Calculated properties

formula	case	functional	remark	activation energy for molecular desorption from the Arrhenius equation at 250 °C [eV]	log10 of the first-order rate constant for molecular desorption in s⁻¹ at 150 °C	log10 of the first-order rate constant for molecular desorption in s⁻¹ at 250 °C	log10 of the first-order rate constant for molecular desorption in s⁻¹ at 350 °C	log10 of the first-order rate constant for molecular desorption in s⁻¹ at 450 °C
amorphous SiO2 with 4.1 OH per nm², carrying the product of O-H* + Mo(PhEt)2 → O-Mo(PhEt)(PhEt·H)*	H2 adsorbed, 1.45 nm² cell	transition-state theory on HSE06-D3(BJ)//r2SCAN+rVV10	not checked against measurements; one patch of a glass that a learned potential made; the precursor's own reaction is doubtful; the slab has a lower form	0.01	12.7	12.8	12.8	12.7